DFT results

## SiMe3(NEt2) adsorbed on hydroxylated anatase TiO2(001), with 4.7 terminal OH per nm², molecular adsorption, coverage 0.78 nm⁻²
r2SCAN+rVV10 results
remark: not checked against measurements; the real surface's reconstruction is left out; at best metastable, as a reacted form is lower in r2SCAN+rVV10
adsorption energy (negative if bound): -0.78 eV

## SiCl4 adsorbed on GaN(10-10), with one NH2 on each top Ga and one H on each top N, coverage 1.01 per nm², intact
RPBE-D3//r2SCAN+rVV10 results
remark: not checked against measurements; at best metastable, as a reacted form is lower in r2SCAN+rVV10
adsorption energy (negative if bound): -1.07 eV

## C6H6 adsorbed on Ni(111)
r2SCAN+rVV10//rev-vdW-DF2 results
remark: the same calculation in rev-vdW-DF2 missed its lab check
adsorption energy E_ads (negative = bound): -1.88 eV
formation energy ΔEf with respect to gaseous CH₄ and H₂: 5.39 eV

## MoOCl₃(ads) on Mo(110)
rev-vdW-DF2 results
remark: this method missed its lab check; some starts fell apart, so it may be short-lived
adsorption energy E_ads (negative = bound): -5.36 eV
formation energy taking Mo(s), HCl(g), H₂O(g) and H₂(g) as the reference states: -5.78 eV

## HF on β-Si₃N₄(0001) (6.0 Si-H/nm², 6.0 NH/nm²), molecular adsorption, coverage 0.67 nm⁻²
RPA@PBEsol//r2SCAN+rVV10 results
remark: not checked against measurements
adsorption energy (negative if bound): -0.29 eV

## NH3 adsorbed on a free monolayer of MoS2, with one top S in 16 missing, coverage 0.72 per nm², intact
r2SCAN+rVV10 results
remark: not checked against measurements
adsorption energy (negative if bound): -0.28 eV

## atomic I adsorbed on Si-terminated CoSi2(111) precovered with 16.1 Si per nm², 1.12 nm² cell
RPBE//rev-vdW-DF2 results
remark: the same calculation in rev-vdW-DF2 missed its lab check on clean surfaces
adsorption energy E_ads (negative = bound): -2.06 eV
change in adsorbate binding energy from the clean surface (positive = weakened, negative = strengthened): -0.10 eV

## AlMe2Cl on clean Rh(111), molecular adsorption, coverage 1.01 nm⁻²
r2SCAN+rVV10 results
remark: this method missed its lab check; partly dissociated, with a bond stretched by over 18%; counts from the monomer, though the vapour can be largely dimers; at best metastable, as a reacted form is lower in r2SCAN+rVV10
adsorption energy (negative if bound): -2.48 eV

## CHCOH adsorbed on Ru(10-11)
r2SCAN+rVV10//rev-vdW-DF2 results
remark: the same calculation in rev-vdW-DF2 missed its lab check
adsorption energy E_ads (negative = bound): -4.24 eV
energy of formation from CH₄(g), H₂O(g) and H₂(g): 1.75 eV

## N₂ adsorbed on Si-terminated PtSi(011) (axes b < a < c)
optB88-vdW//rev-vdW-DF2 results
remark: the same calculation in rev-vdW-DF2 missed its lab check
adsorption energy E_ads (negative = bound): -0.15 eV
formation energy ΔEf with respect to gaseous NH₃ and H₂: 1.40 eV

## CoCp(CO)2 adsorbed on amorphous SiO2 with 4.1 OH per nm², molecular adsorption, coverage 0.69 nm⁻²
ωB97M-V//r2SCAN+rVV10 results
remark: the same calculation in r2SCAN+rVV10 missed its lab check; one small patch, and a learned potential made the glass; the surface is metastable, as it has a lower form
adsorption energy (negative if bound): -0.85 eV

## SiCl₃CH₃ on Si-terminated NbSi₂(101̄2)
RPBE//rev-vdW-DF2 results
remark: the same calculation in rev-vdW-DF2 missed its lab check
adsorption energy E_ads (negative = bound): 0.20 eV
reaction energy of formation from gaseous CH₄, SiH₄, HCl and H₂: -1.76 eV